Formula; System; Functional; Remark; Result
zirconium-doped P6₃mc ZnO with 1.39% substitution on the zinc sublattice (5.9×10²⁰ dopant atoms/cm³); periodic array of neutral dopants, at the undoped r2SCAN lattice, no spin-orbit coupling; r²SCAN; not checked against measurements; no. of mobile electrons per dopant atom 2
4H-SiC (P63mc) with N on 2.08% of the C sites (1.0×10²¹ cm⁻³); periodic array of neutral dopants, site beside 4 Si (quasi-cubic), at the undoped r2SCAN lattice, site symmetry 3m, no spin-orbit coupling; LAK on r2SCAN geometries; "not checked against measurements; another form is close in energy, and other methods may prefer it"; no. of mobile electrons per dopant atom 1
ZnO (P63mc) with Ta on 2.08% of the Zn sites (8.8×10²⁰ cm⁻³); periodic array of neutral dopants, at the undoped r2SCAN lattice, site symmetry 3m, no spin-orbit coupling; LAK on r2SCAN geometries; "not checked against measurements; one dopant per cell can't show mixed charge states"; no. of mobile electrons per dopant atom 1
3C-SiC (F-43m) with As on 3.7% of the Si sites (1.8×10²¹ cm⁻³); periodic array of neutral dopants, at the undoped r2SCAN lattice, no spin-orbit coupling; TASK on r2SCAN geometries; not checked against measurements; no. of mobile electrons per dopant atom 1
ZnO (P63mc) with Si on 1.39% of the Zn sites (5.9×10²⁰ cm⁻³); periodic array of neutral dopants, at the undoped r2SCAN lattice, no spin-orbit coupling; LAK on r2SCAN geometries; not checked against measurements; no. of mobile electrons per dopant atom 2
Sb-doped Si (Fd-3m, 9.2×10²⁰ cm⁻³, 1.85 at.% substitutional Sb); periodic array of neutral dopants, at the undoped r2SCAN lattice, no spin-orbit coupling; HSE06 on r2SCAN geometries; not checked against measurements; "no. of mobile electrons per dopant atom 1; calculated bandgap of the undoped material 1.149 eV"
β-Ga2O3 (C2/m) containing Cl_O defects at 9.5×10²⁰ cm⁻³ (1.67% of all O sites); periodic array of neutral dopants, site beside 3 Ga (1 of them tetrahedral), at the undoped r2SCAN lattice, no spin-orbit coupling; TASK on r2SCAN geometries; not checked against measurements; no. of mobile electrons per dopant atom 1
3C-SiC (F-43m) at a substitutional As doping level of 7.6×10²⁰/cm³ (1.56% of Si sites); periodic array of neutral dopants, at the undoped r2SCAN lattice, no spin-orbit coupling; r²SCAN; not checked against measurements; no. of mobile electrons per dopant atom 1
In2O3 (cubic, Ia-3) with a substitutional Cl content of 9.5×10²⁰/cm³ (2.08% of O lattice sites); periodic array of neutral dopants, at the undoped r2SCAN lattice, no spin-orbit coupling; HSE06 on r2SCAN geometries; not checked against measurements; "no. of mobile electrons per dopant atom 1; calculated bandgap of the undoped material 2.587 eV"
Si (Fd-3m) with As on 3.12% of the Si sites (1.5×10²¹ cm⁻³); periodic array of neutral dopants, at the undoped r2SCAN lattice, no spin-orbit coupling; LAK on r2SCAN geometries; not checked against measurements; no. of mobile electrons per dopant atom 1
beta-Ga2O3 (C2/m) containing 1.6×10²¹ hafnium atoms per cubic centimeter in place of 4.17% of its gallium atoms; periodic array of neutral dopants, site beside 6 O, at the undoped r2SCAN lattice, site symmetry m, no spin-orbit coupling; r²SCAN; not checked against measurements; no. of mobile electrons per dopant atom 1
diamond-cubic Si (Fd-3m) with 3.12% of its atoms replaced by Te (1.5×10²¹ cm⁻³); periodic array of neutral dopants, at the undoped r2SCAN lattice, no spin-orbit coupling; HSE06 on r2SCAN geometries; not checked against measurements; "no. of mobile electrons per dopant atom 2; calculated bandgap of the undoped material 1.142 eV"
SnO2 (P42/mnm) with Nb on 6.25% of the Sn sites (1.7×10²¹ cm⁻³); periodic array of neutral dopants, at the undoped r2SCAN lattice, no spin-orbit coupling; LAK on r2SCAN geometries; "not checked against measurements; one dopant per cell can't show mixed charge states; dopant states pin the Fermi level, so the carrier count is an estimate"; no. of mobile electrons per dopant atom 0.07
Zr-substituted ZnO (P63mc, Zn-site dopant fraction 2.78%, dopant concentration 1.2×10²¹ cm⁻³); periodic array of neutral dopants, at the undoped r2SCAN lattice, no spin-orbit coupling; TASK on r2SCAN geometries; not checked against measurements; no. of mobile electrons per dopant atom 2
InGaZnO4:Ge (R3m, 25% substitution on the Ga site, [Ge] = 3.1×10²¹ cm⁻³); crystal with Ga and Zn in separate layers, periodic array of neutral dopants, at the undoped r2SCAN lattice, no spin-orbit coupling; HSE06 on r2SCAN geometries; not checked against measurements; "no. of mobile electrons per dopant atom 1; calculated bandgap of the undoped material 2.996 eV"
silicon-doped P6₃mc ZnO with 2.08% substitution on the zinc sublattice (8.8×10²⁰ dopant atoms/cm³); periodic array of neutral dopants, at the undoped r2SCAN lattice, no spin-orbit coupling; r²SCAN; not checked against measurements; no. of mobile electrons per dopant atom 2
Sn-doped InAs (F-43m, 5.6×10²⁰ cm⁻³, 3.12% of In sites substituted); periodic array of neutral dopants, at the undoped r2SCAN+rVV10 lattice, no spin-orbit coupling; LAK on r2SCAN geometries; not checked against measurements; no. of mobile electrons per dopant atom 1
F-doped SnO2 (P42/mnm, 1.56% of O sites substituted, 8.6×10²⁰ cm⁻³); periodic array of neutral dopants, at the undoped r2SCAN lattice, no spin-orbit coupling; TASK on r2SCAN geometries; not checked against measurements; no. of mobile electrons per dopant atom 1